Calculated properties

HSEsol predicts that SnZnNa<sub>2</sub>S<sub>4</sub> in I-42m, #121 has an electron band mass of 0.27 m0.

r2SCAN+SOC predicts that Sn incorporated on the Ge sublattice (Sn<sub>Ge</sub>) in stannite CdCu<sub>2</sub>GeSe<sub>4</sub> in I-42m, #121 (1-in-8 replacement) (remark: doubtful: it includes the strain energy of another functional's geometry) has a substitution energy E<sub>sub</sub> of -0.20 eV.

OFR2 gives Cd substituting for Ir in Cr3Ir in Pm-3n (1 in 8) an electronic density of states near the Fermi level (within about 0.4 eV) of 1.316 states/eV per atom.

HSE06 gives the (001) surface plane of Ag<sub>3</sub>Te<sub>2</sub> in P-42<sub>1</sub>m, #113 (20.5 Å thick) a calculated energy gap of 0.00 eV.

MVS gives Ge incorporated on the Au sublattice (Ge<sub>Au</sub>) in L10 CuAu in P4/mmm, #123 (doped with 25% germanium) an electronic density of states near the Fermi level (within about 0.4 eV) of 0.287 states/eV per atom.

rev-vdW-DF2 predicts that Bi<sub>2</sub>GaHf<sub>6</sub> in P-62m, #189 has an electronic density of states near the Fermi level (within about 0.4 eV) of 0.385 states/eV per atom.

HSE06 predicts that Sb incorporated on the Sn sublattice (Sb<sub>Sn</sub>) in Sn<sub>2</sub>AlLa<sub>9</sub> in P4/mmm, #123 (1-in-4 replacement) has a substitution energy E<sub>sub</sub> of -0.56 eV.

r2SCAN+D3(BJ) predicts that a two-dimensional (2D) nanosheet of VZr<sub>3</sub>Te<sub>8</sub> in R-3m, #166 (1 layer thick) has an electronic density of states near the Fermi level (within about 0.2 eV) of 0.391 states/eV per atom.